First-principles data

DFT (PBE) predicts that In2Ga3As5 (R3m) (+2% biaxial strain in the (0001) plane) has a strain energy of 7.191 meV per atom and a mean biaxial stress (tension positive) of 2.189 GPa.
HSE06@PBE predicts that ordered Ge0.5Si0.5O2 (#65) (at 3 gigapascals) has a calculated minimum direct band gap of 5.294 eV.
DFT (PBEsol) predicts that InGaP2 (P-4m2) (on the lattice of InGaAs2) has a mean nearest-neighbor separation of 2.513 Å and a mean distance d_avg of the 4 nearest atoms from the P site of 2.546 Å.
DFT (PBEsol) predicts that HfSnO4 (P21/c) (+3% uniaxial strain along [001]) has a static dielectric constant of 18.9.
DFT (PBEsol) gives ZnAgLaAs2 (#156) a calculated electronic band gap of 0.25 eV.
DFT (PBEsol) gives VTaO5 (#10) (+3% biaxial strain in (001), no Poisson relaxation) a calculated electronic band gap of 0.78 eV.
MACE-MPA-0 (machine-learned potential) predicts that Ba2SnPbO6 (P4/mmm) has a volume of 15.6 Å3/atom.
PET-MAD-S 1.6+D3(BJ) (machine-learned potential) predicts that Cs4RbI3Br2 (#123) (remark: without LO-TO splitting) has a top zone-centre optical mode of 104 1/cm.